formula  case  method  remark  segregation energy from the fifth atomic layer to the top atomic layer (a site that bears an adatom) (negative if favourable) [eV]  segregation energy from the fifth atomic layer to the top atomic layer (a threefold site) (negative if favourable) [eV]  segregation energy from the fifth atomic layer to the third atomic layer (negative if favourable) [eV]
clean InN(0001)-(2×2) with In adatoms  neutral Be atom on In's site, 1.30 nm² surface cell  r2SCAN+rVV10  this method missed its lab check; the polar slab has an unscreened field; the reference's carrier lies at the surface, so it depends on that one's depth  -1.05  -1.00  -0.20